PBE0-D3(BJ)//ωB97X-D3(BJ) predicts that the gas-phase dissociative electron attachment e⁻ + Ti(MeCp)Br3 → TiBr3⁻ + MeCp (remark: not checked against measurements) has a minimum energy thermochemically required for the reaction at 0 K of 0.91 eV.
CCSD(T)//ωB97X-D3(BJ) predicts that the gas-phase dissociative electron attachment e⁻ + SiEt2Cl2 → SiEt2Cl⁻ + Cl (remark: not checked against measurements) has a minimum energy thermochemically required for the reaction at 0 K of 3.30 eV.
ωB97M-V//ωB97X-D3(BJ) gives the OH⁺ + ZrO(OH) + 2e⁻ fragmentation channel of gas-phase ZrO(OH)2 under electron impact (remark: not checked against measurements) a minimum energy thermochemically required for the reaction at 0 K of 18.29 eV.
r2SCAN-D4//ωB97X-D3(BJ) predicts that dissociative electron ionisation of an isolated SiHCl2I molecule giving neutral SiHClI, Cl⁺ and 2 outgoing electrons (remark: not checked against measurements) has a minimum energy thermochemically required for the reaction at 0 K of 17.50 eV.